DFT results

AM05 run on CoNiH2 (P4/mmm) finished: density of states within about 0.4 eV of the Fermi energy = 0.759 states/eV per atom, spin polarization P close to the Fermi level = -56.77 %, largest on-site spin moment = 1.002 μ_B
DFT (PBEsol) run on Ni1 Se1 Te1 (P3m1), (11-20) surface, thickness t = 7.4 Å finished: E_surf = 0.79 J/m2
DFT (PBE) run on cesium lead bromide (I4/mcm), (100) surface, thickness t = 16.6 Å finished: E_surf = 0.11 J/m2
PBE0@PBE run on Al4AsP3 (P-43m) finished: calculated bandgap = 2.61 eV